| crystal | symmetry | system | functional | remark | result |
|---|---|---|---|---|---|
| nine-layer rhombohedral BaO3Ru (10-11) | - | - | r2SCAN | - | work function φ 2.8 eV |
| monoclinic O6SrTa2 | C2/c | - | r²SCAN+rVV10 | - | modulus of rigidity (G) 59 GPa; Young's modulus 151 GPa |
| rhombohedral GaLaO3 | R-3c | - | r2SCAN | without LO-TO splitting | highest-frequency Γ mode without LO–TO splitting 712 1/cm |
| orthorhombic AsCd3Cl3 (0 1 1) | Pnma | - | r²SCAN+rVV10 | - | surface formation energy 0.5 J/m² |
| rhombohedral Ag5Pt3 | R-3m | - | r2SCAN | - | ρ 14.33 g/cm3; energy above the convex hull of competing phases 16 meV/atom; E_coh per atom 3.97 eV atom⁻¹; DOS(EF) 0.40 per eV per atom |
| Hf3ZnN | Cmcm | - | PBEsol | - | resistivity of a square wire of width 8 nm at room temperature 32.9 micro-ohm cm |
| hexagonal AlN2Zr3 | P63/mmc | - | anisotropic Eliashberg theory in r²SCAN | - | anisotropic Eliashberg Tc with the r2SCAN functional (incl. SOC correction, if any) 1.4 K |
| hexagonal AlLu3N2 | P63/mmc | - | r2SCAN | - | compression modulus 123 GPa |
| tetragonal Cs2O13V5 | I4mm | - | r²SCAN+DMFT at 600 K with no U on the anions | - | threshold energy hν for an absorption coefficient of 5 per μm (insulator, DMFT) 1.3 eV; fraction of incident solar energy absorbed by the 200 nm insulating layer in DMFT 40 %; DMFT absorption coefficient at 633 nm 2.5 per μm; reflectivity at 633 nm (DMFT) 10 % |
| trigonal Fe2Ga3Mn4 | P-3m1 | - | r2SCAN | - | relative volume expansion due to spin polarization 19.19 %; degree of lattice deformation between the magnetic and nonmagnetic structures 3.60 % |
| orthorhombic BaIn2Ni (1 1 2) | Cmcm | no spin | r2SCAN | - | surface formation energy 0.7 J/m² |
| cubic CdS4Sc2 | Fd-3m | - | r2SCAN | - | r2SCAN-BTE κl ∥ a at room temperature 6.78 W/(m·K); lattice thermal conductivity along the b axis at room temperature (BTE, r2SCAN) 6.78 W/(m·K); lattice thermal conductivity along [001] at room temperature obtained by solving the BTE with r2SCAN force constants 6.78 W/(m·K); Λ at κ_cum/κL = 0.5 (r2SCAN phonon BTE, 300 K) 112.6 nm; isotopically pure average lattice thermal conductivity at room temperature (r2SCAN, BTE) 6.84 W/(m·K); proportion of heat-carrying phonon scattering due to four-phonon interactions in an r2SCAN BTE calculation at room temperature 6.7 % |
| orthorhombic O8Sr2Ti3 | Cmm2 | - | HSEsol | - | calculated E_gap 3.1 eV |
| scheelite-type GeHfO4 | - | - | derived from first-order quasi-harmonic phonons in HSE06 (with r²SCAN's k-mesh correction) | - | absolute difference between the HSE06 mean linear thermal expansion coefficient from 300 to 1000 K and 5 × 10⁻⁶/K 0.99 ppm/°C |
| tetragonal AgInTe4Zn2 | I-4 | - | HSE06 | - | calculated direct band gap 1.29 eV |
| monoclinic AlRbS3 | Cc | - | r²SCAN, without spin-orbit coupling, over all directions | - | conduction-band effective mass 2.29 m_0 |
| cubic ClLi3O | Pm-3m | - | r2SCAN | - | electronic part of the relative permittivity at the r²SCAN level 2.98 |
| rhombohedral HfN2Ti | R-3m | - | the Boltzmann equation for a metal (r²SCAN, scaled by Ziman's formula, with PBEsol's spin-orbit correction) | - | phonon contribution to the resistivity at 77 K from Ziman's formula with the r2SCAN functional and any spin-orbit coupling (SOC) correction 2.37 micro-ohm cm |
| orthorhombic BHf3N2 | Immm | - | isotropic Eliashberg theory in r²SCAN | - | Tc (isotropic Migdal–Eliashberg) 0.7 K |
| ZrNbSi | I4/mmm | - | PBEsol | - | compression modulus 162 GPa |
| Ni2In-type GaMnNi | - | - | r2SCAN | - | maximum atomic magnetic moment μ_max 3.75 Bohr magnetons; saturation magnetization 1.19 T; absolute DOS spin polarization at EF 3 %; ferromagnetic stabilization energy relative to the lowest competing magnetic order 77 meV per magnetic atom |
| trigonal CTa2 (10-10) | P-31m | - | r2SCAN | - | surface formation energy 3.4 J/m² |
| MgBe2P2 | P-3m1 | - | HSE06 with spin-orbit coupling where it matters, averaged at 300 K, over all directions | - | avg. mh* at the HSE06 level 0.67 m_0 |
| CuCd2InS4 | I-42m | - | r2SCAN | - | mean atomic volume 23 Å³ per atom |
| Ca4NiO6 | R-3c | - | r2SCAN | - | maximum directional lattice thermal conductivity at room temperature from the Boltzmann transport equation with r2SCAN 6.17 W/(m·K) |
| cubic AlIn3Sb4 | P-43m | - | r²SCAN+rVV10 | without LO-TO splitting | highest-frequency Γ mode without LO–TO splitting 296 1/cm |
| brownmillerite In2O5Sr2 | - | - | r2SCAN | - | r2SCAN-BTE κl ∥ a at room temperature 2.39 W/(m·K); lattice thermal conductivity along the b axis at room temperature (BTE, r2SCAN) 2.50 W/(m·K); lattice thermal conductivity along [001] at room temperature obtained by solving the BTE with r2SCAN force constants 2.60 W/(m·K); Λ at κ_cum/κL = 0.5 (r2SCAN phonon BTE, 300 K) 28.9 nm; isotopically pure average lattice thermal conductivity at room temperature (r2SCAN, BTE) 2.50 W/(m·K); proportion of heat-carrying phonon scattering due to four-phonon interactions in an r2SCAN BTE calculation at room temperature 8.4 % |
| orthorhombic Bi2K3Tl3 | Cmcm | - | r2SCAN | - | compression modulus 11 GPa |
| rhombohedral Cd2In2Pt3 | R-3m | - | r2SCAN | - | ρ 12.96 g/cm3; energy above the convex hull of competing phases 26 meV/atom; E_coh per atom 3.92 eV atom⁻¹; DOS(EF) 0.22 per eV per atom |
| tetragonal BiTeTh (1 0 1) | P4/nmm | - | r²SCAN+rVV10 | - | work function φ 4.1 eV |
| hexagonal Cu4InLu | P63mc | - | r2SCAN | - | modulus of rigidity (G) 57 GPa; Young's modulus 148 GPa |
| hexagonal CaHg2 | P6/mmm | - | the bands' velocities (r²SCAN, with PBEsol's spin-orbit correction) | - | Drude plasma frequency calculated with r2SCAN 4.87 eV |